Calculated properties

When a neutral nitrogen self-interstitial in Ga<sub>2</sub>YN<sub>3</sub> (P3m1, No. 156) (24-atom simulation cell) is calculated with r²SCAN, the largest shift of a host atom is 0.430 Å.

When CuAu-ordered GaInSb<sub>2</sub> is calculated with PBEsol, the volume is 32 Å³/atom.

We ran PBE on a (110)-oriented surface of α-Ge (H-capped slab of thickness 10.2 Å) and found that its calculated smallest direct gap is 0.882 eV.

In experiments on MgBi2O6 (P42/mnm), the band gap is 1.61 eV (trirutile). When MgBi2O6 (P42/mnm) is calculated with r²SCAN0, the calculated band gap is 2.1 eV.

In experiments on CuI (F-43m), a = 6.051 Å (marshite, sphalerite type, 299 K, X-ray diffraction). When γ-CuI is calculated with PBE, the lattice constant a is 6.109 Å.

We ran PBEsol on HfCo<sub>2</sub>Si<sub>2</sub> (I4/mmm, No. 139) and found that its volume is 13 Å³/atom.

We ran r²SCAN on a (100)-oriented surface of orthorhombic perovskite ZrSrO<sub>3</sub> (Pnma, No. 62) (11.6 Å thick film) and found that its calculated smallest direct gap is 4.138 eV.

When In<sub>3</sub>AlGa<sub>4</sub>Sb<sub>8</sub> (R3m, No. 160) is calculated with r²SCAN (remark: doubtful: it includes the strain energy of another functional's geometry), the energy of mixing from GaAlSb2 and GaInSb2 in the R3m structure is 2.235 meV/atom.

We ran r²SCAN+rVV10 on Ga<sub>2</sub>In<sub>3</sub>PAs<sub>4</sub> (Cm, No. 8) and found that its calculated widest gap near the Fermi level is 0.220 eV and its calculated gap between filled and empty levels is 0.220 eV.

When a neutral In interstitial in In2PAs (R3m) (28-atom cell, from the pure elements) is calculated with PET-OMat-S (machine-learned potential), the formation energy is 2.5 eV.

We ran PET-OMat-S (machine-learned potential) on a (11-20)-oriented surface of Al<sub>3</sub>CuNi (P3m1, No. 156) (4.1 Å thick film) and found that its surface energy is 1.4 J/m2.

We ran rev-vdW-DF2 on a freestanding sheet of MoNb<sub>3</sub>S<sub>8</sub> (Cm, No. 8) (layer count 2) and found that its density of states within about 0.2 eV of the Fermi level is 0.546 states/eV per atom.

We ran PBE on In<sub>5</sub>BN<sub>6</sub> (Cm, No. 8) and found that its lattice constant a is 5.859 Å, its lattice constant b is 10.27 Å and its lattice constant c is 5.833 Å.

We ran PET-MAD-S 1.6 (machine-learned potential) on Pb substituting for In in InNa3O2 (Pmmm) (1 in 4) and found that its substitution energy is 0.1 eV.

We ran PBEsol on Ga<sub>2</sub>AlSc<sub>3</sub>N<sub>6</sub> (C2/m, No. 12) and found that its density is 5.186 g/cm³, its mean distance to the nearest neighbour is 2.113 Å, its lattice constant a is 9.803 Å, its lattice constant b is 4.328 Å, its lattice constant c is 6.165 Å and its β of the conventional cell is 109.4 °.

When a (100)-oriented surface of Zr<sub>4</sub>CP<sub>4</sub> (I4/mmm, No. 139) (6.9 Å thick film) is calculated with r²SCAN, the work function is 4.1 eV.

When a (11-20)-oriented surface of SnGeSeTe (R3m, No. 160) (4.2 Å thick film) is calculated with optB88-vdW, the calculated band gap is 1.0 eV.

When AlScLuN<sub>3</sub> (Imm2, No. 44) is calculated with PET-OMAD-S (machine-learned potential), the volume is 11 Å³/atom.

When CoLiPO<sub>4</sub> (I-4, No. 82) is calculated with WC (remark: doubtful: it includes the strain energy of another functional's geometry), the formation energy is -1.8 eV/atom.

When zinc-blende AlP (F-43m, No. 216) is calculated with WC, the hole mass (harmonic mean over directions) is 0.335 m_e.

We ran r²SCAN on a (100) slab of GaMnNi<sub>2</sub> (approximately 8 Å in thickness, {110}-oriented in the parent tetragonal frame, rhenium in place of the outermost manganese) (remark: doubtful) and found that its work function is 5.0 eV.

When SbVTe<sub>4</sub> (Pmn2<sub>1</sub>, No. 31) is calculated with PBEsol, the density of states within about 0.4 eV of the Fermi level is 0.697 states/eV per atom.

When GaNi<sub>2</sub>CeP (Fmm2, No. 42) is calculated with PBEsol, the volume is 15 Å³/atom.

When YSbO4 (P2/c) is calculated with PBE, the formation energy is -2.4 eV/atom.

We ran PBE on tantalum-site rhenium in TaW<sub>2</sub> (P-3m1, No. 164) (sublattice concentration 1/9) (remark: doubtful) and found that its substitution energy is 0.0 eV.

We ran PBEsol on Al<sub>2</sub>ScGaO<sub>6</sub> (R3, No. 146) and found that its volume is 9 Å³/atom.

When a freestanding sheet of CdSiSeTe<sub>2</sub> (R3m, No. 160) (1L nanosheet) is calculated with rev-vdW-DF2, the mean distance to the nearest neighbour is 2.780 Å, the height between the outermost atoms is 6.872 Å and the lattice constant a is 3.829 Å.

When the (100) surface of SnSi2Ge3 (I-4m2) (8.1 Å film, hydrogen-capped) is calculated with HSE06@PBE, the calculated smallest direct gap is 1.474 eV.

We ran PBE on B<sub>4</sub>PN<sub>3</sub> (P-43m, No. 215) and found that its Vickers hardness (empirical estimate) is 39.44 GPa, its longitudinal speed of sound in a polycrystal is 13.85 km/s, its transverse speed of sound in a polycrystal is 8.949 km/s and its elastic Debye temperature is 1501 K.

When a (110)-oriented surface of CuY (Pm-3m, No. 221) (9.7 Å thick film) is calculated with PBEsol, the density of states within about 0.2 eV of the Fermi level is 0.828 states/eV per atom.

We ran r²SCAN on sulfur-site arsenic (site 1 of 3) in a sheet of Sn<sub>2</sub>TaS<sub>3</sub>Se<sub>3</sub> (sublattice concentration 1/9) (remark: doubtful) and found that its work function is 5.5 eV.

When a (010)-oriented surface of Zr<sub>2</sub>HfCN<sub>2</sub> (Imm2, No. 44) (6.9 Å thick film) is calculated with PBE, the work function is 2.6 eV.